DFT results

Within ωB97X-D3(BJ), gaseous ZrPh(OMe)3 (name: trimethoxo(phenyl)zirconium) is found to have a Hirshfeld charge on the Zr atom of 0.82 e, a Hirshfeld charge on the phenyl ligand of -0.22 e and a Hirshfeld charge on each methoxo ligand of -0.20 e.